P on Si's site near the interface of SiO2 on Si(001) (model 3), z = 7.7 Å into Si, with z = 0 at interface 1
functional: TASK
remark: one site in one model; shallow levels aren't counted
charge state of lowest formation energy over the whole Si band gap: 1 e

regular Si atom (as a self-trapping site) near the interface of HfO2/nitrided SiO2 on Si(001), 1.2 Å into the amorphous SiO2 from interface 2, the first interface of SiO2 with HfO2, at a site bonded to 4 O
functional: TASK
remark: one site in one model; shallow levels aren't counted
charge state of lowest formation energy over the whole Si band gap: 0.00 e

S on the N site of a two-Si-coordinated N dangling bond near the Si3N4/Si(001) interface, in the amorphous Si3N4, 4.1 Å away from interface 2
functional: HISS
remark: one site in one model; shallow levels aren't counted
charge state of lowest formation energy over the whole Si band gap: 0.00 e

O_i near the interfaces of the Hf0.5Zr0.5O2/SiO2/Si(001) stack, 1.5 Å into the amorphous SiO2 from interface 3, the second interface of SiO2 with Hf0.5Zr0.5O2, bonded to 1 O + 1 Si at charge 0, bonded to 2 Si at charge -2
functional: HISS
remark: one site in one model; shallow levels aren't counted
charge state of lowest formation energy over the whole Si band gap: -2 e

added S atom at a regular Si-Si bond near the Si4O5N2/Si(001) interface, in the amorphous Si4O5N2, 0.1 Å away from interface 2
functional: HISS
remark: one site in one model; shallow levels aren't counted; the passivant doesn't stay bonded at the defect; includes a wider rearrangement of the stack
charge state of lowest formation energy over the whole Si band gap: 0.00 e